Cs5SbS4F2 [Amm2, No. 38] was studied in r²SCAN+rVV10 shifted to the HSE06 gap, where its refractive index na at 589 nm equals 1.84, its refractive index nb at 589 nm equals 1.82 and its refractive index for 589 nm light polarised parallel to the c-axis equals 1.84.

Within r²SCAN+SOC, Al2(CN2)3 [R-3c, No. 167] is found to have a magnitude of the valence-band spin splitting of 0.00 meV, a spin-splitting coefficient αVB of 0.00 eV Å, a spin splitting of the conduction band of 0.00 meV and a conduction-band spin-splitting constant α of 0.00 eV Å.

Ca6CuGa5 [Cmmm, No. 65] was studied in r²SCAN, where its unscreened free-electron (Drude) plasma energy equals 5.24 eV, its lowest of the three principal unscreened plasma energies equals 5.04 eV, its energy of the lowest-lying plasmon equals 11.38 eV, its Q_LSP (−ε′/ε″) at 633 nm equals 0.79, its solar absorptivity of the opaque material equals 31 % and its T_lum (film thickness 10 nm) equals 39 %.

Within r²SCAN+rVV10, Ca2Al2Se5 [P-3m1, No. 164] is found to have an energy above the convex hull of 85 meV/atom, a cohesive energy of 4.35 eV atom⁻¹ and a density of 3.79 g/cc.

Within r²SCAN, Pd5P [C2/m, No. 12] is found to have a density of states at the Fermi energy of 0.46 per eV per atom.

Within r²SCAN+U, YCrNpO6 [P-31c, No. 163] is found to have an energy above the convex hull of 35 meV/atom and a density of 6.70 g/cc.

Within r²SCAN+rVV10, C6H2F4 [P21/c, No. 14] is found to have an electron effective mass me* along the a direction of 1.3 m₀, an out-of-plane (⊥ ab) electron effective mass m* of 8.1 m₀ and an electron effective mass along the b axis of 14 m₀.

Within r²SCAN+rVV10, CsLuZnS3 [Cmcm, No. 63] is found to have an energy above the convex hull of 0.0 meV/atom, a cohesive energy of 4.48 eV atom⁻¹ and a density of 5.04 g/cc.

Within r²SCAN, Sr2ZnGeSi2 [P63/mmc, No. 194] is found to have a ρλ figure of merit along the worst transport axis of 140 ×10⁻¹⁶ Ω m².

Within r²SCAN, Sc2O(TeO3)2 [C2/c] is found to have a linear pressure coefficient of Eg of -10.0 meV/GPa, a calculated hydrostatic deformation potential of the gap (dE_g/dlnV) of 0.67 eV, a calculated aV (lowest direct gap) of 0.22 eV and a bulk modulus −V(∂P/∂V) of 67.1 GPa.

BaNdNpO6 [P-31c, No. 163] was studied in HSE06 (remark: 4f levels left out), where its calculated minimum direct band gap equals 3.21 eV, its calculated band-gap energy (incl. SOC) equals 2.84 eV and its calculated smallest same-k valence-to-conduction gap with SOC equals 2.84 eV.

Rh2HfIn [Fm-3m] was studied in r²SCAN, where its density equals 12.4 g/cc.

Rb3Nb(O2)4 [I-42m, No. 121] was studied in r²SCAN, where its modulus of elasticity in shear equals 15.7 GPa, its E equals 40.8 GPa, its Poisson's ratio equals 0.30, its density equals 3.95 g/cc, its bulk modulus −V(∂P/∂V) equals 33.0 GPa and its universal anisotropic index equals 0.84.

Within r²SCAN, Al2S3 [I41/amd, No. 141] is found to have an average volume of aluminum atoms by Bader partitioning of 4.8 Å3 and an average volume of sulfur atoms by Bader partitioning of 27.8 Å3.

HgAs2 [P-3m1] was studied in r²SCAN+rVV10 shifted to the HSE06 gap, where its calculated absorption threshold measured from the band-gap energy equals 1.24 eV, its direct-transition absorption onset at α = 10 × 10⁴ cm⁻¹ equals 1.81 eV, its direct absorption coefficient at 589 nm equals 31 per μm and its limiting efficiency of a 0.5-micrometre-thick solar cell based on the direct absorption spectrum equals 3.2 %.

Within r²SCAN+rVV10, C32H20Cl4Cu2N2O8 [C2/m, No. 12] is found to have a me* (DOS) of 17 m₀, a conduction band effective density of states Nc at 300 K of 1.7e+21 cm⁻³, an energy separation to the next conduction band of the same spin of 0.98 eV, a mh* of 3.2 m₀, a valence-band density-of-states effective mass of 7.9 m₀ and an effective density of states in the valence band at 300 K of 5.6e+20 cm⁻³.

InNb3Te3 [P21/m, No. 11] was studied in r²SCAN+rVV10, where its average QTAIM charge of In equals 0.54 e, its average QTAIM charge of Nb equals 0.66 e and its average QTAIM charge of Te equals -0.84 e.

TlSnVCl6 [P312, No. 149] was studied in r²SCAN+U+rVV10, where its n(Tl 6s) per atom summed over filled states equals 2.0, its mean energy of the filled thallium 6s states measured from the valence band edge equals -3.83 eV, its n(Tl 6p) per atom summed over filled states equals 0.7, its n(Sn 5s) per atom summed over filled states equals 1.9, its mean energy of the filled tin 5s states measured from the valence band edge equals -4.89 eV and its n(Sn 5p) per atom summed over filled states equals 1.3.

Within r²SCAN, ordered CaPt2Ge1.5Si0.5 [P-4m2, No. 115] is found to have a ρλ figure of merit along the worst transport axis of 90.7 ×10⁻¹⁶ Ω m².

Within r²SCAN, LaRh2Ga5 [Immm, No. 71] is found to have an EFG Vzz (La) of 11.9 ×10²¹ V/m², an asymmetry parameter η of the La EFG tensor of 0.04, a magnitude of the La quadrupole coupling constant of 59.1 MHz, a highest ν_NQR(La) of 12.7 MHz, an EFG Vzz (Rh) of -2.41 ×10²¹ V/m² and an asymmetry parameter η of the Rh EFG tensor of 0.87.

YRh4Ga2Al [R-3m, No. 166] was studied in r²SCAN, where its average volume of yttrium atoms by Bader partitioning equals 12.9 Å3, its average volume of rhodium atoms by Bader partitioning equals 19.1 Å3, its average volume of gallium atoms by Bader partitioning equals 12.7 Å3 and its average volume of aluminum atoms by Bader partitioning equals 5.4 Å3.

Within r²SCAN, FePd6Cu5 [Cmmm] is found to have an average volume of iron atoms by Bader partitioning of 10.2 Å3, an average volume of palladium atoms by Bader partitioning of 15.8 Å3 and an average volume of copper atoms by Bader partitioning of 11.0 Å3.

CrAu3 [I4/mmm, No. 139] was studied in r²SCAN (remark: metallic, and in good metals electrons carry most of the heat), where its bulk/shear modulus ratio equals 3.36, its longitudinal wave velocity equals 3.55 km s⁻¹, its speed of sound (transverse waves) equals 1.64 km s⁻¹, its average sound speed v_avg equals 1.84 km s⁻¹, its Debye temp. equals 214 K and its minimum lattice contribution to the thermal conductivity equals 0.57 W/mK.

RbCeNiSe3 [Cmcm, No. 63] was studied in r²SCAN+rVV10, where its nearest-neighbour bond length d(Ni–Se) equals 2.40 Å, its nearest-neighbour bond length d(Ce–Se) equals 2.84 Å and its nearest-neighbour bond length d(Rb–Se) equals 3.42 Å.